Relaxed structures from a DFT study of these cases:
- C on O's site with added H near the interface of amorphous Al2O3 on amorphous In3GaZn2O8
- C on O's site near the interface of amorphous Al2O3 on amorphous In3GaZn2O8

They can include metastable forms and reference structures, such as a clean host or a free molecule. Learned potentials proposed many of the starting structures, and made any amorphous part.

A periodic cell (Al52CGa10HIn30O157Zn20, charge +6, net moment 1 μB), relaxed in r2SCAN:
271
Lattice="11 0 0 0 11 0 0 0 26.1985" pbc="T T T"
O 7.627 9.407 0.281
O 0.313 9.954 0.362
In 8.273 3.399 0.499
In 2.671 3.831 0.604
Zn 6.88 0.139 0.745
Zn 3.525 0.373 0.693
O 5.665 7.167 0.655
Ga 5.872 5.289 1.031
O 9.179 5.122 1.086
In 0.053 5.997 1.126
In 3.597 7.468 1.141
O 6.062 3.107 1.166
O 1.422 7.618 1.206
In 9.442 9.017 1.157
O 3.986 5.248 1.415
Zn 0.128 2.659 1.698
O 3.288 9.725 1.756
O 3.308 2.099 1.866
O 9.3 2.241 1.904
Zn 1.388 9.498 2.036
O 1.051 4.293 2.269
O 5.922 0.105 2.454
O 9.749 7.407 2.493
O 0.895 0.966 2.597
O 8.956 10.424 2.744
In 5.355 2.107 2.818
O 6.599 5.654 2.808
Zn 8.549 5.767 2.804
O 4.127 7.365 3.236
Zn 4.297 5.24 3.369
Ga 10.423 0.246 3.487
Ga 2.393 1.65 3.463
In 4.42 9.631 3.518
Zn 8.989 2.764 3.721
O 0.313 9.539 3.681
O 7.219 1.993 3.995
In 7.362 10.805 4.146
O 4.796 3.557 4.237
O 9.569 4.575 4.172
O 3.738 0.615 4.264
Ga 10.222 7.947 4.266
In 0.75 4.652 4.362
O 6.202 9.095 4.382
O 0.681 6.796 4.542
In 6.384 7.032 4.562
Zn 2.649 7.263 4.563
O 2.805 5.361 4.739
O 10.06 1.447 4.835
O 1.789 2.735 4.851
O 8.547 7.341 5.02
O 3.162 9.004 5.283
Zn 1.38 9.695 5.292
In 6.466 3.004 5.643
O 6.825 5.125 5.72
In 3.369 3.911 6
O 8.455 10.408 5.99
Zn 4.372 0.618 6.088
In 8.932 5.165 6.108
O 6.444 0.621 6.216
O 10.713 8.605 6.166
O 5.133 7.097 6.342
Zn 1.23 1.77 6.527
O 4.702 2.47 6.701
O 0.138 4.935 6.652
Zn 0.494 6.848 6.691
O 1.081 10.89 6.71
In 9.323 1.168 6.817
O 8.273 3.098 6.843
In 8.618 8.52 7.033
Zn 5.821 5.614 7.344
In 4.11 8.588 7.26
O 2.188 3.154 7.58
O 9.13 6.566 7.61
O 1.885 7.981 7.721
O 4.261 10.641 7.78
Ga 0.601 9.509 7.88
O 10.884 1.951 8.034
O 6.799 8.903 8.14
O 4.157 4.888 8.158
In 6.448 0.01 8.315
In 0.401 3.943 8.552
O 8.38 0.894 8.705
In 3.951 2.757 8.717
O 9.942 9.174 8.673
In 7.685 2.969 8.939
O 6.761 4.935 8.983
O 5.792 1.883 9.204
Zn 8.463 5.897 9.248
O 1.297 10.145 9.508
Zn 0.726 1.037 9.581
O 9.485 4.215 9.577
Zn 2.137 7.548 9.562
O 4.212 8.636 9.641
In 3.302 10.536 9.839
O 2.708 1.539 9.952
In 4.855 5.402 10.084
In 6.515 8.488 10.211
Ga 10.075 8.349 10.331
O 1.262 4.026 10.53
O 0.458 7.161 10.524
O 8.438 7.41 10.452
O 6.715 10.563 10.513
O 4.364 3.513 10.829
In 8.681 0.369 10.873
O 3.077 6.49 10.89
O 10.484 1.56 11.057
O 7.745 2.369 11.073
Zn 5.808 2.227 11.226
O 5.921 6.694 11.242
Ga 2.656 3.127 11.507
In 9.398 3.545 11.565
O 9.772 9.643 11.59
In 1.307 5.724 11.852
In 4.072 7.933 12.032
O 2.987 9.844 12.034
Zn 7.838 6.557 12.108
H 2.041 9.651 12.177
O 5.822 8.938 12.438
O 2.149 1.679 12.569
Zn 6.275 10.746 12.57
Ga 0.338 1.59 12.717
O 8.326 4.864 12.772
O 5.191 1.342 12.942
O 2.663 4.44 12.889
O 8.087 0.028 13.148
O 10.736 3.292 13.164
Ga 9.165 9.481 13.356
O 8.244 7.853 13.528
O 0.275 6.014 13.665
O 10.685 0.361 13.816
Zn 4.224 5.021 13.811
In 3.219 0.547 13.88
O 4.354 7.034 13.909
O 5.844 4.019 14.028
O 0.941 8.872 14.157
In 6.348 7.954 14.285
Ga 5.986 2.225 14.381
Al 7.701 4.332 14.353
O 7.791 2.529 14.539
Al 10.873 4.478 14.45
Al 0.683 7.303 14.86
C 4.319 10.005 14.919
O 5.609 10.004 14.954
In 9.003 0.933 15.065
Al 0.512 10.308 15.096
O 9.553 9.776 15.185
O 1.687 0.735 15.395
O 9.372 4.537 15.386
O 3.59 9.111 15.398
O 7.256 5.688 15.473
O 2.068 6.621 15.693
O 0.873 4.057 15.848
Al 3.751 7.286 15.802
O 4.127 5.441 15.925
O 5.337 1.495 16.009
O 10.338 7.184 16.029
O 3.027 3.091 16.217
O 5.6 7.451 16.159
Al 1.308 2.251 16.316
Al 2.44 4.872 16.315
Al 8.827 6.243 16.303
O 10.406 2.037 16.376
Al 5.772 5.62 16.528
O 7.848 0.25 16.735
Al 9.76 8.792 16.716
O 8.181 7.955 16.841
O 0.341 9.699 16.797
Al 6.104 0.169 16.97
Al 4.524 2.741 17.037
Al 9.686 3.558 17.053
O 5.768 3.965 17.314
Al 6.584 8.062 17.571
O 5.538 9.627 17.561
O 8.144 2.857 17.685
O 3.654 7.6 17.733
O 8.954 5.146 17.76
O 2.283 5.113 18.107
O 6.579 6.167 18.09
O 2.779 10.304 18.107
Al 8.049 1.226 18.213
O 1.445 2.125 18.187
Al 7.283 4.337 18.206
Al 4.052 9.177 18.375
Al 1.048 9.583 18.383
O 4.105 1.92 18.517
O 6.397 0.854 18.709
Al 2.561 6.741 18.818
Al 2.614 0.921 18.88
O 10.485 3.428 18.855
O 10.063 9.002 18.911
O 1.312 7.961 19.018
O 9.385 0.785 19.233
Al 10.959 1.683 19.25
Al 1.111 4.284 19.163
O 6.805 8.322 19.314
O 0.866 0.031 19.416
O 0.141 5.719 19.476
Al 9.469 5.001 19.785
Al 7.225 6.621 19.784
Al 10.664 7.43 19.821
Al 5.125 1.47 19.946
O 7.547 4.597 19.94
O 8.954 6.748 19.998
Al 9.467 10.2 20.098
O 4.495 9.129 20.162
O 3.39 6.55 20.387
Al 6.337 9.623 20.439
O 3.336 0.785 20.515
O 1.947 4.052 20.757
O 5.914 6.227 20.923
O 0.543 1.805 20.955
O 5.95 2.693 20.992
O 7.976 10.058 20.969
O 5.658 0.199 21.166
Al 0.987 0.04 21.279
Al 4.769 7.555 21.286
Al 6.147 4.488 21.385
O 2.092 9.629 21.435
O 9.852 4.541 21.481
O 0.119 7.427 21.548
Al 3.775 10.312 21.462
Al 2.944 5.316 21.566
O 10.426 10.255 21.553
Al 1.365 2.894 22.014
O 6.185 8.629 21.989
O 4.364 4.455 22.211
Al 6.584 1.525 22.312
Al 1.681 8.038 22.335
Al 0.045 5.697 22.37
O 1.812 6.128 22.642
O 3.6 8.051 22.57
Al 7.612 9.478 22.639
O 8.24 2.188 22.692
Al 8.885 4.028 22.916
O 7.217 4.736 22.851
O 2.747 2.317 23.019
O 1.014 0.336 23.097
O 0.546 3.842 23.207
O 3.976 10.802 23.227
Al 10.566 10.02 23.318
Al 4.152 3.264 23.509
O 9.063 8.898 23.469
O 6.975 10.974 23.462
O 5.607 2.249 23.678
O 9.805 5.822 23.652
Al 2.562 0.703 23.766
O 0.79 8.756 23.854
O 5.051 6.341 24.142
Al 6.614 5.682 24.242
Al 4.171 7.801 24.217
Al 8.686 1.54 24.299
Al 5.392 10.73 24.31
Al 9.31 7.335 24.36
O 9.962 0.302 24.57
O 9.369 3.297 24.623
O 7.612 7.072 24.806
O 5.402 9.029 24.801
Al 0.129 3.684 24.886
O 4.059 3.317 25.296
O 2.232 0.412 25.444
O 2.856 7.978 25.375
Al 0.456 0.525 25.631
Al 5.724 2.512 25.585
O 6.659 4.55 25.613
Al 1.074 8.345 25.616
O 7.518 1.681 25.663
O 5.173 0.683 25.821
O 1.067 4.849 25.825
O 10.334 7.621 25.807
Al 6.603 8.164 25.785
O 0.456 2.268 25.97

A periodic cell (Al52CGa10HIn30O157Zn20, charge +7), relaxed in r2SCAN:
271
Lattice="11 0 0 0 11 0 0 0 26.1985" pbc="T T T"
O 7.623 9.416 0.267
O 0.286 9.951 0.365
In 8.274 3.379 0.504
In 2.654 3.831 0.583
O 5.662 7.147 0.614
Zn 3.514 0.383 0.684
Zn 6.909 0.136 0.817
Ga 5.863 5.272 1.024
O 9.22 5.074 1.081
In 0.054 6.016 1.082
In 3.6 7.451 1.093
In 9.427 9.027 1.147
O 6.054 3.125 1.178
O 1.428 7.625 1.212
O 3.978 5.234 1.401
Zn 0.108 2.684 1.676
O 3.272 9.705 1.693
O 3.281 2.11 1.842
O 9.309 2.207 1.911
Zn 1.378 9.539 2.028
O 1.073 4.287 2.216
O 9.719 7.395 2.433
O 5.881 0.088 2.486
O 0.851 0.946 2.536
O 8.844 10.453 2.687
In 5.327 2.099 2.805
O 6.622 5.642 2.771
Zn 8.565 5.745 2.773
O 4.142 7.316 3.17
Ga 10.312 0.298 3.391
Ga 2.322 1.67 3.415
Zn 4.251 5.194 3.359
In 4.426 9.639 3.43
O 0.197 9.549 3.614
Zn 8.951 2.791 3.714
O 7.209 2.025 3.919
O 3.585 0.559 4.182
O 4.713 3.516 4.246
O 9.59 4.57 4.168
Zn 2.487 7.242 4.193
Ga 10.202 7.933 4.201
In 7.327 10.79 4.239
In 0.739 4.596 4.282
O 0.622 6.73 4.418
O 6.144 9.049 4.402
In 6.385 6.981 4.496
O 2.745 5.387 4.742
O 10.074 1.483 4.788
O 1.754 2.748 4.837
O 8.582 7.3 4.98
O 2.968 8.954 5.008
Zn 1.266 9.806 5.195
In 6.402 2.921 5.619
O 6.806 5.021 5.614
O 6.228 0.682 5.937
O 8.606 10.327 5.934
Zn 4.226 0.674 5.961
In 3.375 3.998 6.042
In 8.893 5.18 6.081
O 10.824 8.491 6.156
O 5.197 7.018 6.296
Zn 1.145 1.82 6.509
Zn 0.73 6.806 6.572
O 1.003 10.919 6.687
In 9.33 1.082 6.75
O 4.59 2.453 6.76
O 8.262 3.027 6.803
O 10.96 5.073 6.834
In 3.924 8.46 6.818
In 8.665 8.491 6.945
Zn 6.049 5.631 7.334
O 4.158 10.405 7.504
O 2.067 3.223 7.559
O 8.298 6.515 7.576
O 2.004 7.939 7.717
Ga 0.654 9.436 7.793
In 6.335 0.005 7.886
O 4.189 4.853 7.993
O 10.768 1.929 8.085
O 6.864 9.029 8.074
In 0.359 3.948 8.628
O 10.019 9.024 8.6
O 8.149 0.88 8.655
In 3.837 2.758 8.689
In 7.84 2.99 8.884
O 6.681 4.72 9.036
O 5.2 1.163 9.351
Zn 8.32 5.885 9.352
O 1.489 10.065 9.406
In 3.491 10.778 9.544
Zn 0.65 0.917 9.558
O 9.449 4.261 9.662
Zn 2.157 7.922 9.704
O 2.474 1.629 9.937
In 4.728 5.346 9.938
In 6.57 8.573 10.031
O 4.33 9.031 10.237
Ga 10.064 8.324 10.31
O 8.436 7.42 10.535
O 1.219 4.129 10.588
O 0.533 7.312 10.656
In 8.591 0.426 10.766
O 4.343 3.426 10.752
O 3.159 6.563 10.75
O 5.883 6.746 10.842
O 7.616 2.376 10.993
O 6.791 10.383 11.014
O 10.431 1.597 11.052
Zn 5.69 1.919 11.121
O 9.88 9.833 11.322
Ga 2.579 3.085 11.417
In 9.319 3.54 11.641
In 1.478 5.885 11.882
In 4.345 7.892 12.012
Zn 7.485 6.585 12.097
O 2.174 1.694 12.617
Ga 0.359 1.518 12.665
O 2.655 4.407 12.839
O 8.25 4.96 12.785
O 6.317 8.009 12.921
Zn 6.525 10.454 12.896
O 5.161 1.191 12.998
O 2.945 9.628 13.066
Ga 9.648 9.854 13.146
O 8.378 0.199 13.201
O 10.602 3.116 13.289
O 2.84 7.409 13.444
O 0.2 5.902 13.633
O 10.993 0.09 13.719
O 9.272 8.099 13.671
In 3.297 0.521 13.926
Zn 4.069 4.643 13.948
C 2.566 8.646 13.983
O 5.832 4.034 14.136
O 1.084 8.744 14.235
Ga 6.022 2.201 14.294
Al 7.723 4.36 14.37
Al 10.8 7.438 14.363
Al 10.906 4.378 14.485
O 7.796 2.564 14.561
In 7.217 8.179 14.741
O 6.316 10.074 14.751
In 9.015 0.954 15.166
O 3.197 8.876 15.163
Al 0.637 10.301 15.288
O 7.351 5.8 15.423
O 1.831 0.712 15.458
O 9.411 4.511 15.466
O 9.792 9.992 15.523
O 5.231 1.383 15.836
O 0.998 4.018 15.815
O 4.06 5.584 15.764
O 1.99 6.608 16.133
O 10.333 7.178 16.08
Al 3.671 7.417 16.062
O 5.563 7.478 16.055
Al 1.397 2.26 16.338
O 3.141 3.127 16.259
Al 6.127 10.86 16.279
O 10.455 2.033 16.367
Al 5.777 5.671 16.389
Al 8.89 6.143 16.392
Al 2.478 4.847 16.453
H 1.158 6.981 16.459
O 8.154 8.022 16.737
O 7.731 0.352 16.761
Al 9.892 8.84 16.941
O 0.653 9.455 16.862
Al 4.64 2.651 17.003
O 5.797 3.997 17.148
Al 9.629 3.443 17.182
O 5.568 9.637 17.39
Al 6.531 8.053 17.562
O 8.9 5.077 17.816
O 8.059 2.779 17.853
O 3.755 7.674 17.878
O 6.555 6.197 18.032
O 1.544 2.042 18.147
O 2.927 10.351 18.142
Al 7.214 4.332 18.23
O 2.364 5.092 18.248
Al 7.892 1.097 18.343
Al 4.229 9.284 18.449
Al 1.31 9.564 18.441
O 4.317 1.895 18.53
O 10.564 3.362 18.808
O 9.99 8.948 18.838
Al 2.763 0.967 18.891
Al 2.647 6.758 18.931
O 9.428 0.73 19.145
O 1.343 7.933 19.082
O 6.497 0.463 19.195
Al 0.019 1.618 19.2
Al 1.075 4.339 19.245
O 6.781 8.39 19.276
O 0.033 5.73 19.374
O 0.899 10.975 19.405
Al 9.384 5.056 19.845
Al 7.187 6.698 19.797
Al 10.663 7.425 19.843
O 7.497 4.654 19.946
O 8.916 6.802 20.02
Al 5.18 1.429 20.082
Al 9.511 10.194 20.08
O 4.573 9.244 20.199
Al 6.419 9.861 20.368
O 3.402 0.818 20.538
O 3.43 6.602 20.486
O 1.897 4.143 20.834
O 0.611 1.805 20.896
O 5.916 6.271 20.941
O 5.994 2.723 21.021
O 8.053 10.11 21.01
Al 1.031 0.036 21.266
Al 4.858 7.654 21.344
O 5.622 0.244 21.44
Al 6.146 4.521 21.417
O 2.146 9.65 21.424
O 9.852 4.551 21.48
O 0.175 7.373 21.54
O 10.497 10.195 21.514
Al 3.833 10.342 21.566
Al 2.975 5.36 21.654
Al 1.357 2.887 22.03
O 6.25 8.693 21.961
O 4.382 4.447 22.227
Al 6.604 1.562 22.374
Al 0.094 5.671 22.428
Al 1.72 8.063 22.354
O 3.647 8.148 22.582
O 8.261 2.2 22.703
O 1.856 6.168 22.739
Al 7.643 9.515 22.654
Al 8.892 4.025 22.94
O 7.233 4.753 22.856
O 2.745 2.336 23.033
O 1.014 0.377 23.059
O 0.522 3.849 23.204
Al 10.589 10.036 23.307
O 3.948 10.819 23.334
Al 4.162 3.261 23.53
O 9.098 8.901 23.457
O 7.067 0.007 23.564
O 5.623 2.263 23.719
O 9.815 5.815 23.662
Al 2.533 0.729 23.804
O 0.82 8.792 23.842
O 5.069 6.375 24.077
Al 6.62 5.693 24.249
Al 4.191 7.834 24.225
Al 8.643 1.487 24.308
Al 9.319 7.34 24.349
Al 5.421 10.762 24.351
O 9.974 0.302 24.564
O 9.35 3.291 24.636
O 7.627 7.077 24.805
O 5.419 9.049 24.806
Al 0.099 3.693 24.893
O 4.056 3.321 25.304
O 2.852 7.973 25.356
O 2.183 0.422 25.468
Al 5.723 2.52 25.617
O 6.651 4.547 25.605
Al 1.078 8.362 25.609
Al 0.419 0.537 25.675
O 7.518 1.673 25.704
O 1.065 4.864 25.79
O 10.355 7.622 25.783
Al 6.614 8.169 25.779
O 5.178 0.701 25.862
O 0.44 2.285 25.965

A periodic cell (Al52CGa10HIn30O157Zn20, charge +7), relaxed in r2SCAN:
271
Lattice="11 0 0 0 11 0 0 0 26.1985" pbc="T T T"
O 7.597 9.432 0.212
O 0.276 9.962 0.326
In 8.245 3.37 0.483
In 2.656 3.841 0.582
O 5.646 7.176 0.611
Zn 3.497 0.392 0.658
Zn 6.871 0.138 0.787
O 9.175 5.085 1.039
Ga 5.845 5.303 0.995
O 6.045 3.092 1.143
In 0.026 6.008 1.069
In 3.569 7.484 1.08
In 9.399 9.052 1.1
O 1.387 7.642 1.188
O 3.969 5.26 1.373
Zn 0.119 2.655 1.662
O 3.241 9.746 1.706
O 3.267 2.106 1.827
O 9.303 2.212 1.877
Zn 1.343 9.562 2.021
O 1.017 4.295 2.227
O 9.662 7.399 2.384
O 5.893 0.1 2.471
O 0.858 0.901 2.544
Zn 8.504 5.737 2.727
O 8.851 10.439 2.692
In 5.327 2.104 2.804
O 6.565 5.685 2.791
O 4.081 7.384 3.15
Zn 4.31 5.304 3.335
Ga 10.31 0.278 3.42
Ga 2.339 1.627 3.406
In 4.416 9.664 3.439
Zn 8.96 2.805 3.673
O 0.188 9.537 3.661
O 7.213 2.036 3.934
O 9.521 4.614 4.137
Ga 10.144 7.943 4.117
O 3.701 0.648 4.219
O 4.782 3.598 4.188
In 0.689 4.652 4.307
Zn 2.474 7.289 4.271
In 7.338 10.816 4.284
O 6.141 9.101 4.414
O 0.576 6.811 4.465
In 6.435 7.055 4.573
O 2.732 5.408 4.661
O 10.091 1.522 4.763
O 1.747 2.73 4.795
O 8.592 7.397 5.028
O 3.002 9.004 5.06
Zn 1.237 9.77 5.267
In 6.456 2.994 5.615
O 6.825 5.14 5.736
In 3.311 3.9 5.838
O 8.72 10.363 5.899
Zn 4.363 0.727 6.031
O 6.342 0.719 6.07
In 8.928 5.207 6.094
O 5.182 7.119 6.322
O 10.927 8.61 6.355
Zn 1.264 1.779 6.509
O 0.123 4.948 6.606
In 9.334 1.176 6.728
O 4.655 2.611 6.702
Zn 0.546 6.828 6.665
O 8.279 3.11 6.824
O 1.35 10.899 6.776
In 3.927 8.567 6.9
In 8.786 8.611 7.053
Zn 5.789 5.615 7.349
O 2.181 3.255 7.532
O 9.16 6.616 7.599
O 4.306 10.514 7.657
O 2.063 7.988 7.835
Ga 0.734 9.508 7.922
O 10.897 1.926 7.992
In 6.463 0.026 8.068
O 6.955 8.985 8.178
O 4.168 5.056 8.3
In 0.401 3.942 8.508
O 8.342 0.902 8.621
In 3.97 2.95 8.681
O 10.056 9.305 8.791
In 7.672 2.974 8.896
O 6.792 4.939 9.017
O 5.725 1.806 9.154
Zn 8.5 5.91 9.216
Zn 0.758 1.011 9.518
O 9.51 4.207 9.553
O 1.473 10.163 9.554
In 3.466 10.733 9.612
Zn 2.277 7.748 9.731
O 2.713 1.656 9.882
In 4.947 5.467 10.187
In 6.608 8.568 10.189
O 4.267 8.934 10.19
O 8.54 7.428 10.428
Ga 10.152 8.412 10.413
O 1.261 4.046 10.528
In 8.704 0.35 10.681
O 0.588 7.308 10.69
O 6.736 10.584 10.677
O 4.409 3.546 10.842
O 10.516 1.5 11.006
O 7.778 2.339 11.023
O 3.179 6.538 11.004
Zn 5.825 2.189 11.152
O 6.044 6.827 11.284
Ga 2.658 3.068 11.423
In 9.453 3.498 11.527
O 9.638 9.689 11.657
In 1.401 5.714 11.856
Zn 8.022 6.565 12.065
In 4.221 7.986 12.138
O 2.189 1.598 12.521
Zn 6.198 10.788 12.63
Ga 0.367 1.467 12.664
O 8.418 4.855 12.757
O 2.681 4.299 12.916
O 5.864 8.983 12.892
O 5.207 1.49 12.953
O 10.738 3.164 13.163
O 3.052 9.513 13.251
Ga 9.036 9.506 13.426
O 7.91 10.99 13.5
O 8.4 7.759 13.576
H 1.601 8.894 13.613
Zn 4.288 4.91 13.726
O 0.29 5.913 13.672
O 10.667 0.296 13.806
O 4.434 6.85 13.916
O 5.947 4.026 14.064
O 0.809 8.751 14.192
In 3.269 1.47 14.275
Ga 6.193 2.22 14.33
Al 7.792 4.361 14.342
In 6.484 7.641 14.306
Al 10.9 4.357 14.424
C 3.561 9.668 14.441
O 7.951 2.585 14.552
O 4.274 10.686 14.71
Al 0.634 7.126 14.931
In 8.99 0.89 15.128
Al 0.445 10.316 15.132
O 9.612 9.739 15.259
O 1.623 0.736 15.424
O 9.445 4.545 15.436
O 3.307 8.858 15.377
O 7.299 5.71 15.465
O 2.066 6.466 15.652
O 0.96 3.907 15.784
Al 3.747 7.165 15.757
O 5.52 1.526 15.989
O 3.168 2.909 15.987
O 4.151 5.344 15.967
O 10.38 7.152 16.144
O 5.589 7.425 16.144
Al 2.468 4.785 16.27
Al 8.859 6.232 16.35
O 10.345 1.999 16.448
Al 1.168 2.171 16.37
Al 5.79 5.597 16.55
O 7.865 0.21 16.807
O 8.195 7.936 16.816
Al 9.794 8.782 16.828
O 0.421 9.652 16.793
Al 6.118 0.194 17.035
Al 4.626 2.719 16.995
Al 9.631 3.531 17.109
O 5.802 3.962 17.34
O 5.537 9.605 17.388
Al 6.6 8.063 17.531
O 3.657 7.544 17.7
O 8.111 2.828 17.757
O 8.927 5.12 17.788
O 2.287 5.035 18.062
O 6.59 6.172 18.088
O 2.826 10.296 18.069
O 1.481 2.119 18.16
Al 8.053 1.195 18.277
Al 7.277 4.33 18.264
Al 4.082 9.141 18.281
O 4.143 1.898 18.448
Al 1.138 9.57 18.365
O 6.396 0.784 18.762
Al 2.645 0.905 18.843
O 10.5 3.398 18.833
Al 2.565 6.696 18.784
O 10.038 8.982 18.843
O 1.319 7.936 18.984
O 9.412 0.76 19.248
Al 10.975 1.662 19.243
Al 1.1 4.275 19.159
O 6.808 8.359 19.261
O 0.9 0.024 19.372
O 0.125 5.71 19.416
Al 9.455 5.021 19.804
Al 7.221 6.659 19.78
Al 10.679 7.417 19.796
Al 5.104 1.468 19.956
O 7.553 4.613 19.974
O 8.953 6.77 19.985
O 4.505 9.137 20.09
Al 9.461 10.161 20.077
O 3.381 6.531 20.356
Al 6.331 9.646 20.41
O 3.357 0.799 20.473
O 1.933 4.058 20.746
O 0.561 1.794 20.926
O 5.902 6.237 20.892
O 7.972 10.064 20.948
O 5.945 2.697 20.965
O 5.64 0.196 21.172
Al 4.758 7.564 21.245
Al 0.993 0.027 21.25
Al 6.133 4.497 21.384
O 2.105 9.63 21.384
Al 3.787 10.312 21.436
O 9.863 4.537 21.469
O 0.138 7.403 21.513
O 10.446 10.211 21.503
Al 2.942 5.316 21.559
O 6.178 8.63 21.94
Al 1.359 2.888 22.003
O 4.36 4.447 22.187
Al 6.573 1.527 22.304
Al 1.682 8.041 22.312
Al 0.062 5.68 22.381
O 3.597 8.063 22.525
O 1.824 6.134 22.641
Al 7.594 9.479 22.621
O 8.227 2.189 22.664
O 7.207 4.742 22.837
Al 8.872 4.032 22.903
O 2.743 2.312 22.991
O 1.006 0.334 23.051
O 0.55 3.852 23.188
O 3.963 10.802 23.202
Al 10.557 10.018 23.284
O 9.055 8.896 23.425
O 6.963 10.973 23.442
Al 4.142 3.263 23.496
O 9.793 5.819 23.63
Al 2.547 0.697 23.739
O 5.595 2.248 23.658
O 0.784 8.764 23.815
O 5.029 6.334 24.096
Al 6.595 5.685 24.228
Al 4.152 7.795 24.18
Al 8.67 1.538 24.274
Al 9.292 7.336 24.324
Al 5.378 10.732 24.295
O 9.953 0.304 24.524
O 9.358 3.293 24.591
O 7.592 7.083 24.765
O 5.378 9.024 24.755
Al 0.112 3.686 24.867
O 4.044 3.311 25.276
O 2.826 7.972 25.328
O 2.202 0.403 25.409
Al 0.432 0.53 25.604
O 7.502 1.671 25.639
Al 5.702 2.493 25.574
O 6.647 4.562 25.601
Al 1.049 8.358 25.589
Al 6.582 8.174 25.745
O 5.156 0.677 25.805
O 1.056 4.857 25.789
O 10.317 7.629 25.761
O 0.44 2.269 25.937
